| crystal | space group | system | functional | result | experiment |
|---|---|---|---|---|---|
| GaS | P63/mmc, #194 | initialized in the NiAs-type phase | PBE+D3(BJ) | D_calc 4.737 g/cm3; mean distance to the closest neighbouring atom 2.619 angstrom; lattice parameter along the a axis 3.573 angstrom; unit-cell edge length c 6.455 angstrom; shortest Ga nearest-neighbor distance 2.619 angstrom | GaS (hexagonal (lamellar), P63/mmc): density = 3.86 g/cm³ |
| Hf2GeSn | P3m1 | - | DFT-PBE | D_calc 8.760 g/cm3; mean distance to the closest neighbouring atom 2.860 angstrom; lattice parameter along the a axis 4.358 angstrom; unit-cell edge length c 12.64 angstrom; mean bond length between the Hf site and its 4 nearest neighbours 2.889 angstrom | - |
| CoAl | P213, #198 | - | DFT-PBE | D_calc 5.890 g/cm3; mean distance to the closest neighbouring atom 2.381 angstrom; lattice parameter along the a axis 4.593 angstrom; mean bond length between the Co site and its 7 nearest neighbours 2.462 angstrom | CoAl (B2, Pm-3m): density = 6.14 g/cm³ (from lattice parameters) |
| B20 RuGe | P213, #198 | -2% strain applied along the [110] axis | DFT-PBEsol | D_calc 10.31 g/cm3; mean distance to the closest neighbouring atom 2.442 angstrom; shortest bond length from Ge to its first coordination sphere 2.435 angstrom; maximum first-shell Ge–neighbour separation r_max 3.027 angstrom; average transverse strain 0.627 % | - |